First-principles data

ScHf5Si4 (P4/m, #83); r²SCAN; scandium 3d occupation number per atom 1.8; centroid of the occupied Sc 3d PDOS (E_F = 0) -1.46 eV; hafnium 5d occupation number per atom 3.2; centroid of the occupied Hf 5d PDOS (E_F = 0) -2.08 eV; silicon 3p occupation number per atom 3.0; centroid of the occupied Si 3p PDOS (E_F = 0) -3.25 eV
C23H24Cl2CoN5O2P (P1, #1); r2SCAN+rVV10; carbon 2p occupation number per atom 2.8; carbon 2p band centre (filled states only, valence band top at zero) -5.74 eV; phosphorus 3p occupation number per atom 1.6; phosphorus 3p band centre (filled states only, valence band top at zero) -7.10 eV; oxygen 2p occupation number per atom 4.8; oxygen 2p band centre (filled states only, valence band top at zero) -4.33 eV
LaBN2 (R-3c, #167); r²SCAN; nitrogen 2p occupation number per atom 4.0; nitrogen 2p band centre (filled states only, valence band top at zero) -2.41 eV
Sr2SeBr2 (R-3m); r2SCAN+rVV10; selenium 4p occupation number per atom 5.5; selenium 4p band centre (filled states only, valence band top at zero) -0.66 eV; bromine 4p occupation number per atom 5.8; bromine 4p band centre (filled states only, valence band top at zero) -1.71 eV
TiFe3Si2 (P-3m1, #164); r²SCAN; titanium 3d occupation number per atom 3.0; titanium 3d band centre (filled states only, valence band top at zero) -3.17 eV; iron 3d occupation number per atom 7.1; iron 3d band centre (filled states only, valence band top at zero) -2.36 eV; silicon 3p occupation number per atom 2.9; silicon 3p band centre (filled states only, valence band top at zero) -5.19 eV
ordered BaCu3Ga0.5Al0.5 (R-3m, #166); r²SCAN; gallium 4p occupation number per atom 3.1; centroid of the occupied Ga 4p PDOS (E_F = 0) -2.40 eV; aluminum 3p occupation number per atom 3.1; centroid of the occupied Al 3p PDOS (E_F = 0) -2.70 eV
CaYSb (I4/mmm, #139); r2SCAN+rVV10; yttrium 4d occupation number per atom 2.2; centroid of the occupied Y 4d PDOS (E_F = 0) -1.96 eV; antimony 5s occupation number per atom 1.6; centroid of the occupied Sb 5s PDOS (E_F = 0) -9.93 eV; antimony 5p occupation number per atom 4.3; centroid of the occupied Sb 5p PDOS (E_F = 0) -3.14 eV
Ca2MgBi2 (P21/c, #14); r2SCAN+rVV10; bismuth 6s occupation number per atom 1.8; bismuth 6s band centre (filled states only, valence band top at zero) -10.57 eV; bismuth 6p occupation number per atom 4.9; bismuth 6p band centre (filled states only, valence band top at zero) -1.96 eV
K3YI6 (R-3); r2SCAN+rVV10; potassium 3p occupation number per atom 6.0; potassium 3p band centre (filled states only, valence band top at zero) -12.61 eV; yttrium 4d occupation number per atom 1.8; iodine 5p occupation number per atom 5.5; iodine 5p band centre (filled states only, valence band top at zero) -0.95 eV
Ca2Rh2Ge (C2/c); r²SCAN; rhodium 4d occupation number per atom 8.7; centroid of the occupied Rh 4d PDOS (E_F = 0) -2.21 eV; germanium 4s occupation number per atom 1.6; centroid of the occupied Ge 4s PDOS (E_F = 0) -8.92 eV; germanium 4p occupation number per atom 3.1; centroid of the occupied Ge 4p PDOS (E_F = 0) -3.31 eV
HfPTe (Immm, #71); r²SCAN; tellurium 5p occupation number per atom 4.3; centroid of the occupied Te 5p PDOS (E_F = 0) -2.92 eV
Hf3Mn2Ga6 (Pmmn, #59); r²SCAN; hafnium 5d occupation number per atom 3.2; centroid of the occupied Hf 5d PDOS (E_F = 0) -2.39 eV; manganese 3d occupation number per atom 5.7; centroid of the occupied Mn 3d PDOS (E_F = 0) -2.69 eV; gallium 4s occupation number per atom 1.1; centroid of the occupied Ga 4s PDOS (E_F = 0) -6.91 eV
Fe3Co7 (C2/m); r²SCAN; iron 3d occupation number per atom 6.7; centroid of the occupied Fe 3d PDOS (E_F = 0) -3.36 eV; cobalt 3d occupation number per atom 7.7; centroid of the occupied Co 3d PDOS (E_F = 0) -3.15 eV
YZrFe6B4 (Pmmm, #47); r²SCAN; boron 2p occupation number per atom 2.7; centroid of the occupied B 2p PDOS (E_F = 0) -3.91 eV
thulium oxyiodide (P4/nmm, #129); r2SCAN+rVV10; thulium 5d occupation number per atom 1.4; thulium 5d band centre (filled states only, valence band top at zero) -3.44 eV; oxygen 2p occupation number per atom 4.9; oxygen 2p band centre (filled states only, valence band top at zero) -3.23 eV; iodine 5p occupation number per atom 5.3; iodine 5p band centre (filled states only, valence band top at zero) -1.62 eV
quasi-skutterudite Sr3Ir4Sn13; r²SCAN; iridium 5d occupation number per atom 8.2; centroid of the occupied Ir 5d PDOS (E_F = 0) -2.90 eV; tin 5s occupation number per atom 1.6; centroid of the occupied Sn 5s PDOS (E_F = 0) -7.30 eV; tin 5p occupation number per atom 2.6; centroid of the occupied Sn 5p PDOS (E_F = 0) -3.15 eV